DFT results

Compound & Symmetry & System & Method & Remark & Result \\
\hline
monoclinic gallium(III) oxide & - & hydrogen-carbon pair (H_i–C_O), on the O site with 3 Ga neighbours at a mean 1.91 Å, net spin 0 μB at charge +3 and 1 μB at charge +2, in a metastable form at charge +3 & HISS & it has rearranged away from the named sites; one charge is never the lowest (negative U); from an extrapolated curve; such barriers missed their lab check, and real ones can be far lower & classical activation energy for electron capture at charge +3, from the CC diagram 0.34 eV \\
zinc-blende aluminum arsenide & F-43m, no. 216 & oxygen dopant on an arsenic site (OAs), net spin 1 μB at charge 0 and 0 μB at charge -1 & HISS & one vibration describes it poorly; from an extrapolated curve; such barriers missed their lab check, and real ones can be far lower & hole capture barrier E_b (classical, CCD, initial charge state q = -1) 0.30 eV \\
α-quartz GeO2 & P3121 & vacancy of Ge, net spin 1 μB at charge -1 and 0 μB at charge -2, in a metastable form at charge -1 & HISS & one charge is never the lowest (negative U); the carrier changes its orbital on the way; one vibration describes it poorly; such barriers missed their lab check, and real ones can be far lower & classical activation energy for electron capture at charge -1, from the CC diagram 0.29 eV; Marcus barrier for electron capture in charge state -1 0.03 eV; E_b (Marcus), hole capture, q = -2 0.56 eV \\
HfZrO4 & Pc & Sb on Hf's site, net spin 1 μB at charge -2 and 0 μB at charge -3, in a metastable form at charge -2 & DD-r²SCAN & one charge is never the lowest (negative U); the same atoms are lower as another defect; from an extrapolated curve; such barriers missed their lab check, and real ones can be far lower & classical activation energy for electron capture at charge -2, from the CC diagram 0.01 eV \\
wurtzite aluminum nitride & P63mc, no. 186 & iridium dopant on an aluminum site (IrAl), net spin 2 μB at charge 0 and 3 μB at charge -1 & DD-r²SCAN & from an extrapolated curve; such barriers missed their lab check, and real ones can be far lower & hole capture barrier E_b (classical, CCD, initial charge state q = -1) 2.16 eV \\
β-silicon nitride & P63/m, no. 176 & magnesium-hafnium pair (MgSi–HfSi), net spin 1 μB at charge +1 and 0 μB at charge 0, in a metastable form at charge 0 & DD-r²SCAN & from an extrapolated curve; such barriers missed their lab check, and real ones can be far lower & hole capture barrier E_b (classical, CCD, initial charge state q = 0) 0.00 eV; E_b (Marcus), hole capture, q = 0 0.00 eV \\
corundum (aluminum oxide) & - & molybdenum interstitial (Mo_i), net spin 2 μB at charge +4 and 3 μB at charge +3 & HSE06 & the same atoms are lower as another defect; an unsure charge correction; from an extrapolated curve; such barriers missed their lab check, and real ones can be far lower & hole capture barrier E_b (classical, CCD, initial charge state q = +3) 0.03 eV \\
sinoite (disilicon dinitride oxide) & - & chromium dopant on a silicon site (CrSi), net spin 3 μB at charge -1 and 4 μB at charge -2 & DD-r²SCAN & such barriers missed their lab check, and real ones can be far lower & classical activation energy for electron capture at charge -1, from the CC diagram 0.38 eV; Marcus barrier for electron capture in charge state -1 0.31 eV \\
cubic BAs & F-43m & Mn on B's site, net spin 4 μB at charge 0 and 5 μB at charge -1 & r2SCAN & such barriers missed their lab check, and real ones can be far lower & classical activation energy for electron capture at charge 0, from the CC diagram 2.01 eV; Marcus barrier for electron capture in charge state 0 2.34 eV; E_b (Marcus), hole capture, q = -1 0.54 eV \\
low quartz (silica) & - & arsenic-aluminum pair (AsSi–AlSi), net spin 0 μB at charge 0 and 1 μB at charge -1 & r2SCAN & one charge is never the lowest (negative U); the carrier changes its orbital on the way; from an extrapolated curve; such barriers missed their lab check, and real ones can be far lower & classical activation energy for electron capture at charge 0, from the CC diagram 0.08 eV; Marcus barrier for electron capture in charge state 0 0.05 eV; E_b (Marcus), hole capture, q = -1 0.29 eV \\
c-indium(III) oxide & - & tellurium dopant on an oxygen site (TeO), net spin 0 μB at charge +4 and 1 μB at charge +3 & r2SCAN & it has rearranged away from the named sites; one charge is never the lowest (negative U); the host also self-traps holes; such barriers missed their lab check, and real ones can be far lower & hole capture barrier E_b (classical, CCD, initial charge state q = +3) 0.00 eV \\
rutile (titanium dioxide) & - & nickel dopant on a titanium site (NiTi), net spin 1 μB at charge +1 and 0 μB at charge 0 & HSE06 & one charge is never the lowest (negative U); the spin is unsure; the same atoms are lower as another defect; depends on the cell's size; such barriers missed their lab check, and real ones can be far lower & classical activation energy for electron capture at charge +1, from the CC diagram 1.68 eV \\
ferroelectric orthorhombic hafnia & - & nitrogen dopant on an oxygen site (NO), on the O site with 3 Hf neighbours at a mean 2.10 Å, net spin 1 μB at charge +2 and 0 μB at charge +1, in a metastable form at charge +2 & DD-r²SCAN & from an extrapolated curve; such barriers missed their lab check, and real ones can be far lower & hole capture barrier E_b (classical, CCD, initial charge state q = +1) 0.06 eV \\
baddeleyite (zirconium dioxide) & - & tantalum dopant on a zirconium site (TaZr), net spin 0 μB at charge +1 and 1 μB at charge 0 & r2SCAN & from an extrapolated curve; such barriers missed their lab check, and real ones can be far lower & classical activation energy for electron capture at charge +1, from the CC diagram 0.03 eV; Marcus barrier for electron capture in charge state +1 0.04 eV \\
tetragonal rutile tin dioxide & - & aluminum dopant on a tin site (AlSn), net spin 1 μB at charge 0 and 0 μB at charge -1 & DD-r²SCAN & the carrier changes its orbital on the way; from an extrapolated curve; such barriers missed their lab check, and real ones can be far lower & hole capture barrier E_b (classical, CCD, initial charge state q = -1) 0.01 eV \\
wurtzite gallium nitride & P63mc, no. 186 & calcium-boron pair (CaGa–BGa), net spin 1 μB at charge 0 and 0 μB at charge -1 & HSE06 & from an extrapolated curve; such barriers missed their lab check, and real ones can be far lower & hole capture barrier E_b (classical, CCD, initial charge state q = -1) 0.06 eV \\
C-type yttria & - & antimony dopant on an yttrium site (SbY), on the Y site with 6 O neighbours at a mean 2.28 Å, net spin 0 μB at charge 0 and 1 μB at charge -1, in a metastable form at charge -1 & r2SCAN & one charge is never the lowest (negative U); from an extrapolated curve; such barriers missed their lab check, and real ones can be far lower & classical activation energy for electron capture at charge 0, from the CC diagram 0.21 eV; Marcus barrier for electron capture in charge state 0 0.18 eV \\
diamond-cubic germanium & Fd-3m, no. 227 & tin-nitrogen pair (SnGe–NGe), net spin 0 μB at charge +1 and 1 μB at charge 0 & r2SCAN & depends on the cell's size; from an extrapolated curve; such barriers missed their lab check, and real ones can be far lower & classical activation energy for electron capture at charge +1, from the CC diagram 1.52 eV \\
zinc-blende GeSi & F-43m, no. 216 & vacancy-phosphorus pair (VGe–PSi), an ordered alloy, net spin 0 μB at charge -1 and 1 μB at charge -2 & DD-r²SCAN & the same atoms are lower as another defect; such barriers missed their lab check, and real ones can be far lower & classical activation energy for electron capture at charge -1, from the CC diagram 0.00 eV; Marcus barrier for electron capture in charge state -1 0.00 eV \\
4H-silicon carbide & - & hydrogen-scandium pair (H_i–Sc_Si), on the quasi-cubic site of Si, net spin 1 μB at charge -1 and 0 μB at charge -2, in a metastable form at charge -1 & r2SCAN & one charge is never the lowest (negative U); from an extrapolated curve; such barriers missed their lab check, and real ones can be far lower & hole capture barrier E_b (classical, CCD, initial charge state q = -2) 0.62 eV \\
h-BN & P63/mmc & B on N's site, net spin 1 μB at charge -1 and 0 μB at charge -2 & HISS & one vibration describes it poorly; such barriers missed their lab check, and real ones can be far lower & classical activation energy for electron capture at charge -1, from the CC diagram 0.00 eV; Marcus barrier for electron capture in charge state -1 0.02 eV \\
wurtzite zinc oxide & P63mc, no. 186 & hydrogen-indium pair (H_i–In_Zn), net spin 1 μB at charge +1 and 0 μB at charge 0, in a metastable form at charge +1 & HSE06 & one charge is never the lowest (negative U); the pair isn't bound at some charges; from an extrapolated curve; such barriers missed their lab check, and real ones can be far lower & classical activation energy for electron capture at charge +1, from the CC diagram 0.01 eV \\
hexagonal La2O3 & P-3m1 & Fe on La's site, net spin 6 μB at charge +3 and 7 μB at charge +2, in a metastable form at charge +3 & HSE06 & the same atoms are lower as another defect; may be a broken-symmetry spin state; the host also self-traps holes; such barriers missed their lab check, and real ones can be far lower & hole capture barrier E_b (classical, CCD, initial charge state q = +2) 0.07 eV \\
InGaZnO4 & P2/m & Li on Zn's site next to Li on Zn's site, with its cations ordered, net spin 0 μB at charge 0 and 1 μB at charge -1, in a metastable form at charge -1 & r2SCAN & one vibration describes it poorly; less sure for a partly filled level; one charge would lose its carrier to a band; from an extrapolated curve; such barriers missed their lab check, and real ones can be far lower & hole capture barrier E_b (classical, CCD, initial charge state q = -1) 1.22 eV \\
cubic zinc selenide & - & iron dopant on a zinc site (FeZn), net spin 5 μB at charge +1 and 4 μB at charge 0 & HISS & such barriers missed their lab check, and real ones can be far lower & hole capture barrier E_b (classical, CCD, initial charge state q = 0) 0.04 eV; E_b (Marcus), hole capture, q = 0 0.04 eV \\
C-type scandia & - & nitrogen dopant on an oxygen site (NO), net spin 1 μB at charge +2 and 0 μB at charge +1 & HSE06 & such barriers missed their lab check, and real ones can be far lower & classical activation energy for electron capture at charge +2, from the CC diagram 1.55 eV; Marcus barrier for electron capture in charge state +2 1.17 eV; hole capture barrier E_b (classical, CCD, initial charge state q = +1) 0.05 eV; E_b (Marcus), hole capture, q = +1 0.05 eV \\
sphalerite (zinc sulphide) & - & gold dopant on a zinc site (AuZn), net spin 1 μB at charge 0 and 0 μB at charge -1 & r2SCAN & from an extrapolated curve; such barriers missed their lab check, and real ones can be far lower & hole capture barrier E_b (classical, CCD, initial charge state q = -1) 0.33 eV \\
c-silicon & - & tellurium-tellurium pair (TeSi–TeSi), net spin 1 μB at charge +1 and 0 μB at charge 0 & HSE06 & depends on the cell's size; such barriers missed their lab check, and real ones can be far lower & classical activation energy for electron capture at charge +1, from the CC diagram 0.13 eV; Marcus barrier for electron capture in charge state +1 0.08 eV \\